When a Ga atom (bonded to 4 O; 3.63 Å from the defect) at an O vacancy (charge 0; the missing O was bonded to 1 In and 3 Zn; nearest metals Zn at 1.6 Å, In at 1.7 Å, Zn at 1.8 Å, Zn at 2.8 Å and Zn at 3.3 Å) in non-crystalline InGaZnO4 is calculated with LAK on r²SCAN geometries (remark: such values missed their lab check; a learned potential made the glass; includes a lasting rearrangement of the glass), the quadrupole coupling C_Q of ⁷¹Ga is 13.5 MHz.